GaAs(100)-(2×2), ending in As-S pairs, band of the As-S stretch of S bonded to As and two Ga (one mode per cell), computational cell 1.3 nm² in area; DFT (PBEsol) (remark: not checked against measurements); IR band intensity per simulation cell (electric field along the surface normal): 0.5 km/mol
Re [P6₃/mmc], N at a vacancy trap site, N adjacent to 5 Re; r2SCAN meta-GGA; N Bader charge: -1.30 e; Bader atomic volume of nitrogen: 8.7 Å^3
diamond(111) surface, 1 ML H (one per top C atom), etch step (*C)3CH + F(g) → (*C)3C• + HF(g) (F• taking H), periodic surface cell, 0.88 nm² in area; HSE06-D3(BJ)//r2SCAN+rVV10 (remark: not checked against measurements); energy of reaction between the separated reactants and the separated products: -1.49 eV; energy of the adsorbed products relative to the separated reactants, before desorption: -1.91 eV; product desorption energy: 0.42 eV
gas-phase insertion Ti(CH3)2Cp2 + SiH2 → Ti(SiH2CH3)(CH3)Cp2; ωB97X-D3(BJ); first reactant's reacting Ti–C bond length: 2.14 Å; first-reactant Mayer bond order for the Ti–C bond that undergoes reaction: 1.11; Hirshfeld stockholder charge of the first reactant's titanium atom: 0.34 e
thermal ALD of RuSi on Ru/Si-terminated CsCl-type RuSi(110) from Ru(Me-amd)2(CO)2, then Si2H6, doses: 10 Pa for 2 s then 100 Pa for 10 s, with 5 s purges, Me-amd: N,N'-dimethylacetamidinate; a mean-field microkinetic model on rev-vdW-DF2 (worse than guessing on published processes) (remark: this model missed its lab check; growth from the precursor alone may be false; the model has no sink for the precursor's carbon, so any that stays limits growth; saturation is unsure, as dense layers rebuild the surface; unlimited, CVD-like growth from an endless supply of gas, off the film's composition, with solid Si3N4 favoured); net Ru deposition per ALD cycle at 400 °C: 0.46 atoms/nm²; net Si deposition per ALD cycle at 400 °C: 0.69 atoms/nm²
Si(110) covered with hydrogen except at the reacting site, band of the Si-H stretch of SiH bonded to three Si (2 modes per cell) at the reacting site after the step SiH2Cl* → SiH* + HCl(g) (at two bonded surface atoms (Si-SiH2Cl and Si-H)), computational cell 1.3 nm² in area; r2SCAN+rVV10 (remark: not checked against measurements; the product may have lower forms); IR band intensity per simulation cell (electric field along the surface normal): 11 km/mol
amorphous oxide of In and Zn in the atomic ratio 5:1, O atom (neighbours In at 2.14 Å (which has 6 O), In at 2.21 Å (5 O), In at 2.27 Å (5 O), In at 2.36 Å (5 O); 1.92 Å from the defect) at an O vacancy (charge +2; the missing O was bonded to 2 In and 1 Zn; nearest metals In at 1.9 Å, Zn at 2.0 Å, In at 2.2 Å, In at 3.0 Å and In at 3.2 Å), broadening of 1 eV, energy axis shifted so the ZnO peak matches experiment; r2SCAN with half a core hole (remark: not checked against measurements; a learned potential made the glass; the structure isn't a minimum in HSE06); O K-edge XAS peak cross-section (1st of 2 peaks): 1.53 Mb; peak absorption cross section at the oxygen K edge (2nd peak out of 2): 0.86 Mb
wurtzite ZnO [P63mc], P on O's site, net spin 1 μB at charge +6 and 0 μB at charge +5; r2SCAN meta-GGA (remark: it has rearranged away from the named sites; the same atoms are lower as another defect; an unsure charge correction; one charge would lose its carrier to a band; from an extrapolated curve; such values missed their lab check); Franck–Condon shift d_FC in charge state +6, from the geometry of charge state +5: 0.86 eV